Simulation summary

the In$_2$AlGaP$_4$ (010) surface (Cm) (8.1 Å film) was studied in r²SCAN, where its electron affinity equals 3.98 eV.

Within HSE, a two-dimensional (2D) nanosheet of GeSb$_2$Te$_4$ is found to have an electron affinity of 3.96 eV.

A two-dimensional (2D) nanosheet of Ta$_2$VS$_6$ was studied in r²SCAN (remark: doubtful), where its electron affinity equals 5.86 eV.

A two-dimensional (2D) nanosheet of Sb$_4$Se$_3$S$_3$ (P2/m) (1 layer) was studied in HSE, where its electron affinity equals 4.81 eV.

The (100) surface of In5P4As (I-4m2) (6.4 Å film) was studied in r²SCAN, where its electron affinity equals 4.47 eV.

the YNbO$_4$ (001) surface (P2/c) (7.9 Å film) was studied in GGA-PBEsol, where its electron affinity equals 3.65 eV.

the Si$_2$CGe (11-20) surface (P3m1) (6.8 Å film) was studied in GGA-PBE, where its electron affinity equals 4.41 eV.

the Ga$_2$Al$_3$P$_4$As (010) surface (Cm) (7.8 Å film) was studied in GGA-PBEsol, where its electron affinity equals 4.36 eV.